- free-standing (-111) slab of monoclinic (P21/c) HfO2 with 3 cation layers, relaxed in-plane lattice parameters, as-cut surface areas, clean surfaces: LDA on r²SCAN+rVV10 geometries (remark: not checked against measurements) surface energy per unit area (mean of both faces) 1.30 J/m², energy above the bulk monoclinic (P21/c) polymorph 589.1 meV per cation, size of the vacuum-level shift from one face to the other 0.00 eV